First-principles data

[r²SCAN] hafnium dioxide in Pca2_1, V_{Hf}-mediated Si_{Hf} diffusion, path: the lowest for long-range travel along one line, charge -4 (remark: a rival form or path lies close; it may have changed its form; not checked against measurements): diffusion barrier at -1.5% volume change under isotropic (hydrostatic) strain = 3.306 eV, activation energy for migration under +2% biaxial strain in the (001) plane = 3.829 eV, migration energy at -1% strain under uniaxial stress along [100] = 3.456 eV
[ωB97X-D3(BJ)] gaseous SiCl3(NHtBu), name: (tert-butylamino)trichlorosilane: zero-point vibrational energy = 3.966 eV
[HSE06 on r²SCAN geometries] amorphous InGaZnO4 cooled from the melt at 270 K/ps, In atom (neighbours O at 2.08, 2.11, 2.14, 2.15 and 2.17 Å; nearest metal Zn at 2.84 Å; 5.93 Å from the defect) at an O vacancy holding one H (charge 0; as H on metal; the missing O was bonded to 2 In and 1 Ga; nearest metals Ga at 1.7 Å, In at 2.3 Å, In at 3.3 Å, Ga at 3.5 Å and Zn at 3.7 Å) (remark: a learned potential made the glass; this form is never the stable one in HSE06): s-orbital spin population in the atom's PAW sphere = 0.002 electrons, p spin population ρ_p inside the atom's PAW sphere = -0.001 electrons, d-projected spin population within the atomic PAW sphere = 0.000 electrons
[HSE06] elemental silicon, substitutional Ag atom (Ag_{Si}), charge 0, spin 1/2, about Cs symmetry, nucleus: Si with 3 Si at 2.32 to 2.34 Å and 1 Ag at 2.45 Å, 4.0 Å from the atom with the most spin (remark: not the lowest state that a search found; not HSE06's ground state; may be spin-contaminated; sensitive to the k-mesh; rough, as it's sensitive to the k-mesh; the isotropic part lacks core polarization): smallest-magnitude principal value of the ²⁹Si hyperfine tensor = -75.2 MHz, median-magnitude eigenvalue of A(²⁹Si) = -77.3 MHz, ²⁹Si principal hyperfine coupling constant of largest magnitude = -160 MHz
[HSE06-D3(BJ)//r²SCAN+rVV10 with a CCSD(T) cluster correction] a-SiO2 (4.1 F/nm²), etch step (*O)SiF3 + CHF3(g) → *OCHF2 + SiF4(g) (CHF3 breaking the last Si-O back bond; once the site has reacted with 1 HF), reaction site: Si, initial bonds to F: 1.56, 1.57 and 1.57 Å, to O: 1.61 Å, bond broken: 1.61 Å, cell area: 1.45 nm² (remark: r2SCAN+rVV10 missed its lab check on barriers; one patch of a glass that a learned potential made; one site of one small amorphous model; the surface is metastable, as it has a lower form): E(TS) − E(adsorbed reactants) = 2.73 eV, transition-state energy relative to the separated reactants = 2.56 eV, reverse activation energy relative to the adsorbed products = 2.80 eV, overall activation barrier including desorption (largest uphill energy difference from any state to a later one) = 2.73 eV
[harmonic transition-state theory on rev-vdW-DF2] the reaction MoCp2Cl2* + SiH3* → MoCp2Cl* + SiH3Cl* on Mo(110) (remark: this method missed its lab check on barriers; the barrier may be far too high, as the path may not begin at the reactant's lowest pose; only an estimate, as no saddle converged): log10 of the forward reaction rate per site in s⁻¹ at unit coverages and 200 °C = -4.2, log10 of the forward reaction rate per site in s⁻¹ at unit coverages and 300 °C = -1.1, log10 of the forward reaction rate per site in s⁻¹ at unit coverages and 400 °C = 1.1, log10 of the reverse reaction rate per site in s⁻¹ at unit coverages and 300 °C = -21.0
[vdW-DF2] atomic H adsorbed on bare Ru(0001), coverage 0.99 per nm² (remark: the same calculation in r2SCAN+rVV10 missed its lab check): adsorption energy, negative when adsorption is favourable = -2.77 eV, E_ads (vs. ½ H2) = -0.32 eV
[RPBE] extrinsic stacking fault on (1 1 1) with displacement vector 1/6[1 1 -2] on each of two planes in fcc Ir (remark: not checked against measurements): stacking fault energy = 0.337 J/m²
[r²SCAN+rVV10] amorphous Si3N4 surface terminated with 4.3 NH2 and 4.3 NH per nm², etch step (*N)2(*NH)Si(NH2) + HCl(g) → (*N)2(*NH)SiCl + NH3(g) (HCl replacing NH2), reacting Si initially has N nearest neighbors at 1.71, 1.71, 1.81 and 1.85 Å and loses its bond to the one at 1.71 Å, 1.16 nm² cell (remark: one patch of a glass that a learned potential made; one site of one small amorphous model; the surface is metastable, as it has a lower form): energy of the highest occupied state of the initial slab, referenced to vacuum = -4.52 eV, energy of the lowest unoccupied state of the initial slab, referenced to vacuum = -0.78 eV
[r²SCAN] a-GaZnO (Ga:Zn = 1:2), O atom (bonded to 3 Zn; to 4 Zn without the defect; 3.41 Å from the defect) at an O vacancy (charge +2; the missing O was bonded to 1 Ga and 3 Zn; nearest metals Ga at 2.1 Å, Zn at 2.2 Å, Zn at 2.4 Å, Zn at 3.1 Å and Zn at 3.1 Å) (remark: such values missed their lab check; a learned potential made the glass; the sign means little, as η is near 1): NQCC C_Q for ¹⁷O = -3.73 MHz, asymmetry parameter η of the electric field gradient tensor = 0.96
[r²SCAN+rVV10//rev-vdW-DF2] elementary step cyclo[CCHCHCHCH]_ads → cyclo[CCCHCHCH]_ads + H_ads at the Al-terminated Al3Ti(110) surface (remark: the same calculation in rev-vdW-DF2 missed its lab check): forward barrier E_a,fwd, referenced to the adsorbed reactant = 1.07 eV
[r²SCAN+rVV10] one Hf atom on a substrate-free 1T-PtS2 single layer with an isolated S vacancy in the upper atomic plane of S, adatom arriving from the upper side, at its relaxed position, 47-atom periodic layer: absolute HOMO level on the vacuum scale, atom side = -5.92 eV, E_LUMO − E_vac (atom side) = -4.18 eV